Calculated properties

rev-vdW-DF2 run on Si(001)-2×1 without spectator adsorbates, band of the Si-H stretch of SiH bonded to Ge and two Si (one mode per cell) at the reacting site before the step H* + H* → H2(g) (at the two atoms of one dimer (Si-H and Ge-H)), 2.4 nm² supercell (remark: not checked against measurements) finished: per-cell infrared absorption intensity for light polarized normal to the surface = 15 km/mol
rev-vdW-DF2 run on SiO2(101) (α-cristobalite, 4.9 single silanols/nm²), band of the rock of CH3 bonded to In (mixed with the motion of the slab's own bonds; 4 modes per cell) at the reacting site after the step O-H* + InMe3 → O-InMe2* + CH4, 1.6 nm² supercell (remark: not checked against measurements; the product may have lower forms; less sure, as it couples to atoms that were held) finished: per-cell infrared absorption intensity for light polarized normal to the surface = 62 km/mol
GGA-PBEsol run on β-phase Si3N4 (0001) surface with areal densities of 6.0 NH2/nm² and 6.0 NH/nm², band of the scissor of NH2 bonded to two Si (one mode per cell) at the reacting site after the step N-H* + MoF6 → N-MoF5* + HF, 1.5 nm² supercell (remark: not checked against measurements; the product may have lower forms) finished: per-cell infrared absorption intensity for light polarized normal to the surface = 11 km/mol
r2SCAN+rVV10 run on adsorbate-free α-Al2O3(0001), band of the antisymmetric deformation of CH3 bonded to Si (mixed with the antisymmetric deformation of CH3 bonded to N; 6 modes per cell) at the reacting site after the step SiMe3(NMe2) → SiMe3* + NMe2*, 1.4 nm² supercell (remark: not checked against measurements; the product may have lower forms) finished: per-cell infrared absorption intensity for light polarized normal to the surface = 12 km/mol